formula & symmetry & case & theory & remark & ΔE$_{f}$ [eV] \\
\hline
Hf$_{3}$Zr$_{2}$VN$_{6}$ & P4mm & neutral vacant nitrogen site (site 4 of 6), 48-site supercell, all Δμ = 0 relative to the elemental phases & PET-OMat-S (machine-learned potential) & not the ground state & 3.3 \\